Computed values

r²SCAN+rVV10 run on anatase TiO2(101) fluorinated to 10.3 F per nm², reaction Ti* + 4 F* + H(Me2amd)(g) → Ti vacancy + TiF3(Me2amd)(g) + HF(g) (Me2amd = N,N'-dimethylacetamidinate) at a top Ti atom (originally bonded to 4 O and 2 F), surface area of 1.16 nm² per cell (remark: this method missed its lab check on which materials etch) finished: overall reaction energy, normalized per atom removed = 3.98 eV
RPBE//r²SCAN+rVV10 run on solid LaCl3 (space group P63/m), etch reaction LaCl3(s) + 2 PF3(g) → LaCl3(PF3)2(g) (remark: only r2SCAN+rVV10 has a lab check's verdict) finished: overall reaction energy, normalized per atom removed = 1.35 eV
HSE06-D3(BJ)//r²SCAN+rVV10 run on clean NiO(100) surface, reaction Ni* + 2 Htfac(g) → Ni vacancy holding 2 H + Ni(tfac)2(g) (tfac = trifluoroacetylacetonate) at a top Ni atom (originally bonded to 5 O), surface area of 1.38 nm² per cell (remark: r2SCAN+rVV10 missed its lab check on which materials etch; another spin state is close in energy) finished: overall reaction energy, normalized per atom removed = 0.37 eV
RPBE//r²SCAN+rVV10 run on β-ZrF4(100) with one added ZrF4 unit, reaction Zr* + 4 F* + 2 Si(CH3)3(OCH3)(g) → ZrF2(OCH3)2(g) + 2 SiF(CH3)3(g) at the added Zr atom (originally bonded to 6 F), 1.54 nm² cell (remark: r2SCAN+rVV10 missed its lab check on which materials etch) finished: overall reaction energy, normalized per atom removed = -0.51 eV
ωB97M-V//r²SCAN+rVV10 run on CuBr surface with (110) orientation, reaction Cu* + Br* + 2 NH3(g) → Cu vacancy + CuBr(NH3)2(g) at a top Cu atom (originally bonded to 3 Br), surface area of 1.78 nm² per cell (remark: not checked against measurements; the whole slab distorted, so it may not be the real surface) finished: overall reaction energy, normalized per atom removed = 0.79 eV
ωB97M-V//r²SCAN+rVV10 run on SrF2 surface with (111) orientation, reaction Sr* + 2 F* + 2 Ga(NMe2)3(g) → Sr vacancy + Sr(NMe2)2(g) + 2 GaF(NMe2)2(g) at a top Sr atom (originally bonded to 7 F), surface area of 1.29 nm² per cell (remark: r2SCAN+rVV10 missed its lab check on which materials etch) finished: overall reaction energy, normalized per atom removed = 8.91 eV
RPBE//r²SCAN+rVV10 run on fluorinated monoclinic HfO2(-111), with 18.3 F per nm², reaction Hf* + 4 F* + 4 Zn(C2H5)2(g) → Hf vacancy + Hf(C2H5)4(g) + 4 ZnF(C2H5)(g) at a top Hf atom (originally bonded to 6 F; already out on the surface, 6.3 Å from its lattice site), in a rebuilt form of the surface, 1.31 nm² cell (remark: r2SCAN+rVV10 missed its lab check on which materials etch; the surface has many rebuilt forms, and lower ones may exist; the surface is metastable, as it has a lower form) finished: overall reaction energy, normalized per atom removed = 5.92 eV
RPBE//r²SCAN+rVV10 run on GaF3(01-12) with one added GaF3 unit, reaction Ga* + 3 F* + SiI4(g) → GaF2I(g) + SiFI3(g) at the added Ga atom (originally bonded to 6 F), 2.01 nm² cell (remark: r2SCAN+rVV10 missed its lab check on which materials etch) finished: overall reaction energy, normalized per atom removed = -0.18 eV
HSE06-D3(BJ)//r²SCAN+rVV10 run on solid La2O3 (space group P-3m1), etch reaction 1/2 La2O3(s) + 3 Htfac(g) → La(tfac)3(g) + 1.5 H2O(g) (tfac = trifluoroacetylacetonate) (remark: only r2SCAN+rVV10 has a lab check's verdict) finished: overall reaction energy, normalized per atom removed = -0.38 eV
RPBE//r²SCAN+rVV10 run on MnCl2 surface with (10-14) orientation, reaction Mn* + 2 Cl* + en(g) → Mn vacancy + MnCl2(en)(g) (en = ethylenediamine) at a top Mn atom (originally bonded to 5 Cl), surface area of 1.58 nm² per cell (remark: not checked against measurements) finished: overall reaction energy, normalized per atom removed = -0.25 eV
RPBE//r²SCAN+rVV10 run on CuCl2(001), reaction Cu* + 2 Cl* + 2 H2O(g) → Cu vacancy + Cu(OH)2(g) + 2 HCl(g) at a top Cu atom (originally bonded to 4 Cl), 1.67 nm² cell (remark: r2SCAN+rVV10 missed its lab check on which materials etch; a lower magnetic state may exist; a structure isn't fully relaxed; its electronic state is in doubt) finished: overall reaction energy, normalized per atom removed = 2.75 eV
RPBE//r²SCAN+rVV10 run on solid FeCl2 (space group C2/m), etch reaction FeCl2(s) + NH3(g) → FeCl2(NH3)(g) (remark: only r2SCAN+rVV10 has a lab check's verdict) finished: overall reaction energy, normalized per atom removed = -0.24 eV
RPBE//r²SCAN+rVV10 run on BaF2(111), reaction Ba* + 2 F* + H(Me2amd)(g) → Ba vacancy + BaF(Me2amd)(g) + HF(g) (Me2amd = N,N'-dimethylacetamidinate) at a top Ba atom (originally bonded to 7 F), 1.48 nm² cell (remark: r2SCAN+rVV10 missed its lab check on which materials etch) finished: overall reaction energy, normalized per atom removed = 5.05 eV
ωB97M-V//r²SCAN+rVV10 run on ZrF4(100) in the β phase, reaction Zr* + 4 F* + DME(g) → Zr vacancy + ZrF4(DME)(g) (DME = 1,2-dimethoxyethane) at a top Zr atom (originally bonded to 6 F), surface area of 1.54 nm² per cell (remark: not checked against measurements) finished: overall reaction energy, normalized per atom removed = 2.05 eV
r²SCAN+rVV10 run on bulk Ni crystal (space group Fm-3m), etch reaction Ni(s) + 4 PF3(g) → Ni(PF3)4(g) finished: overall reaction energy, normalized per atom removed = -2.67 eV
ωB97M-V//r²SCAN+rVV10 run on α-AlF3(01-12) at its sixfold-coordinated site, reaction Al* + 3 F* + SiCl4(g) → Al vacancy + AlF2Cl(g) + SiFCl3(g) at a top Al atom (originally bonded to 6 F), surface area of 1.92 nm² per cell (remark: r2SCAN+rVV10 missed its lab check on which materials etch) finished: overall reaction energy, normalized per atom removed = 5.21 eV
ωB97M-V//r²SCAN+rVV10 run on bulk SnF4 (space group I4/mmm), etch reaction SnF4(s) + 3 Htfac(g) → SnF(tfac)3(g) + 3 HF(g) (tfac = trifluoroacetylacetonate) (remark: only r2SCAN+rVV10 has a lab check's verdict) finished: overall reaction energy, normalized per atom removed = 1.40 eV
rev-vdW-DF2//r²SCAN+rVV10 run on fluorinated α-Al2O3 (0001) surface with an F coverage of 10.2 nm⁻², reaction Al* + 3 F* + CH3SH(g) → Al vacancy + AlF2(SCH3)(g) + HF(g) at a top Al atom (originally bonded to 3 F and 3 O), with surface reconstruction, 1.37 nm² surface cell (remark: r2SCAN+rVV10 missed its lab check on which materials etch; the surface has many rebuilt forms, and lower ones may exist) finished: overall reaction energy, normalized per atom removed = 4.78 eV
HSE06-D3(BJ)//r²SCAN+rVV10 run on solid MgO (space group Fm-3m), etch reaction MgO(s) + 2 HCl(g) + 2 PEt3(g) → MgCl2(PEt3)2(g) + H2O(g) (remark: only r2SCAN+rVV10 has a lab check's verdict) finished: overall reaction energy, normalized per atom removed = -0.86 eV
rev-vdW-DF2//r²SCAN+rVV10 run on bulk Y2O3 (space group Ia-3), etch reaction 1/2 Y2O3(s) + 3 HCl(g) + 2 pyridine(g) → YCl3(py)2(g) + 1.5 H2O(g) (py = pyridine) (remark: only r2SCAN+rVV10 has a lab check's verdict) finished: overall reaction energy, normalized per atom removed = -1.55 eV
HSE06-D3(BJ)//r²SCAN+rVV10 run on solid CuCl (space group F-43m), etch reaction CuCl(s) + Htfac(g) → Cu(tfac)(g) + HCl(g) (tfac = trifluoroacetylacetonate) (remark: only r2SCAN+rVV10 has a lab check's verdict) finished: overall reaction energy, normalized per atom removed = 2.80 eV
rev-vdW-DF2//r²SCAN+rVV10 run on solid CoO (space group Fm-3m), etch reaction CoO(s) + 2 HCl(g) + CO(g) → CoCl2(CO)(g) + H2O(g) (remark: only r2SCAN+rVV10 has a lab check's verdict; another spin state is close in energy) finished: overall reaction energy, normalized per atom removed = -0.74 eV
HSE06-D3(BJ)//r²SCAN+rVV10 run on CoCl2(10-14) with a single CoCl2 unit added, reaction Co* + 2 Cl* + NH3(g) → CoCl2(NH3)(g) at the added Co atom (originally bonded to 4 Cl), surface area of 1.49 nm² per cell (remark: not checked against measurements) finished: overall reaction energy, normalized per atom removed = 0.22 eV
rev-vdW-DF2//r²SCAN+rVV10 run on bulk ScF3 (space group Pm-3m), etch reaction ScF3(s) + 3 CH3SH(g) → Sc(SCH3)3(g) + 3 HF(g) (remark: only r2SCAN+rVV10 has a lab check's verdict) finished: overall reaction energy, normalized per atom removed = 6.11 eV